We ran DFT-r2SCAN on monoclinic IrPdAl₄ (space group C2/m) and found that its shortest Al–Al distance is 2.62 Å, its minimum iridium–aluminum bond distance d_min is 2.65 Å and its minimum palladium–aluminum bond distance d_min is 2.69 Å.
When cubic ScMgCuAg (space group F-43m) is calculated with DFT-r2SCAN, the unscreened Drude plasma energy is 5.67 eV, the lowest bulk plasmon energy is 11.52 eV, the −ε_1/ε_2 at 633 nm is 0.66, the solar absorptivity of the opaque material is 32 %, the light transmittance τ_v of a 10 nm layer is 44 % and the mean interband ε″ (800–2500 nm) is 29.
We ran r2SCAN+SOC on tetragonal Rb₂TlZrOF₅ (space group I4mm) and found that its valence-band spin splitting is 0.00 meV, its conduction-electron spin splitting is 37 meV and its linear spin-splitting coefficient of the conduction band is 0.25 eV Å.
When CeZn2Al2 (space group I4/mmm) is calculated with DFT-r2SCAN, the calculated density is 5.62 g/cm^3.
We ran r2SCAN+U on Ta2WO6 (space group P42/mnm) and found that its electron effective mass for density of states calculations is 1.7 m_e, its N_C (300 K) is 5.3e+19 cm⁻³, its energy difference from the first conduction band to the next with the same spin is 0.56 eV, its hole effective mass m_h* is 1.4 m_e, its hole DOS mass m_dh is 6.1 m_e and its N_V (300 K) is 3.8e+20 cm⁻³.
When orthorhombic BaV₂O₅ (space group Pmmn) is calculated with r2SCAN+U, the hole mass along the a-axis is 3.2 m_e and the m_h* (∥ c) is 30 m_e.
We ran DFT-r2SCAN on tetragonal U₂Co₃BeSi₄ (space group P-4m2) and found that its average QTAIM atomic volume of U is 19.1 Å3, its average QTAIM atomic volume of Co is 13.8 Å3, its average QTAIM atomic volume of Be is 3.0 Å3 and its average QTAIM atomic volume of Si is 15.3 Å3.
We ran DFT-HSE06 on Ag2AuNpO6 (space group C2/m) and found that its theoretical minimum direct energy gap is 1.59 eV, its theoretical SOC-corrected band gap is 1.43 eV and its theoretical minimum vertical band gap in the presence of SOC is 1.56 eV.
We ran DFT-r2SCAN on rhombohedral Ba₃In₄O₉ (space group R32) and found that its K/G is 2.52, its longitudinal speed of sound is 5.20 km s⁻¹, its shear wave velocity is 2.65 km s⁻¹, its average elastic wave velocity v_m is 2.97 km s⁻¹, its Θ_D is 355 K and its glass limit of κ_lat is 0.94 W/(m K).
We ran r2SCAN+rVV10 on rhombohedral K₄MgCl₆ (space group R-3c) and found that its ΔE(VB1–VB2) is 0.00 eV.
We ran DFT-r2SCAN on monoclinic HfPN₃ (space group C2/c) and found that its formation enthalpy is -1.2 eV per atom.
We ran DFT-r2SCAN on tetragonal CaHfTiIr₂ (space group I-4m2) and found that its imaginary dielectric function ε_2 (interband only) at 3 eV is 11 and its imaginary dielectric function ε_2 (interband only) at 5 eV is 10.
When monoclinic RbNiPaTe₄ (space group P2₁/m) is calculated with r2SCAN+rVV10, the net spin magnetic moment including spin–orbit interaction is 0.13 μB per formula unit.
When hexagonal Y₁₂Fe₅C₁₅ (space group P-62m) is calculated with DFT-r2SCAN, the formation enthalpy is -0.4 eV per atom.
We ran r2SCAN+rVV10 on monoclinic Ga(NH₃)₂Cl₃ (space group C2/m) and found that its electron effective mass m* is 0.47 m_e.
We ran DFT-r2SCAN on hexagonal HfZrBiP (space group P-6m2) and found that its elastic constant C11 is 180 GPa, its elastic constant C12 is 72.6 GPa, its elastic constant C13 is 87.5 GPa, its elastic constant C33 is 196 GPa and its elastic constant C44 is 103 GPa.
When monoclinic Ti₃WAl (space group C2/m) is calculated with DFT-r2SCAN, the net spin magnetic moment including spin–orbit interaction is 1.04 μB per formula unit.
We ran DFT-r2SCAN on cubic Na₄LiPu₃O₁₂ (space group Im-3m) and found that its cell volume per atom is 14 A^3/atom.
When hexagonal ZnO (space group P6₃mc) is calculated with DFT-r2SCAN, the ab-plane hole mass is 2.0 m_e and the m_h* (∥ c) is 2.7 m_e. In experiments on ZnO (wurtzite, P63mc), the hole mass is 0.59 m_e (in the basal plane, B valence band) and the hole mass is 0.59 m_e (along c, B valence band).
We ran DFT-r2SCAN on SrMn3P2 (space group C2/m) and found that its plasma frequency is 1.58 eV, its root mean square (RMS) electron velocity on the Fermi surface is 2.45 ×10⁵ m/s, its product of resistivity and mean free path is 50.4 ×10⁻¹⁶ Ω m², its ω_p,min is 0.41 eV, its largest principal value of ω_p is 2.63 eV and its resistivity scaling figure of merit ρλ for the best axis is 18.6 ×10⁻¹⁶ Ω m².
We ran r2SCAN+rVV10 on monoclinic K₃La₂CeSe₆ (space group C2/m) and found that its K 3p orbital occupancy per atom is 6.0, its occupied K 3p band centre relative to the VBM is -14.28 eV, its La 5d orbital occupancy per atom is 1.7, its La 4f orbital occupancy per atom is 0.2, its occupied La 4f band centre relative to the VBM is -2.07 eV and its Ce 5d orbital occupancy per atom is 1.7.
When rhombohedral CaSc(BO₃)₂ (space group R-3) is calculated with DFT-r2SCAN, the average QTAIM atomic volume of Ca is 11.9 Å3, the average QTAIM atomic volume of Sc is 8.4 Å3, the average QTAIM atomic volume of B is 1.5 Å3 and the average QTAIM atomic volume of O is 15.0 Å3.
We ran DFT-r2SCAN on orthorhombic MoPd (space group Pmma) and found that its CIE L* is 82, its a* (CIELAB colour) is 0.00, its CIELAB yellow-blue coordinate b* is 1 and its C*_ab is 1.
We ran DFT-r2SCAN on monoclinic VMn₃P₄ (space group Pm) and found that its net magnetization is 0.0 μB per atom.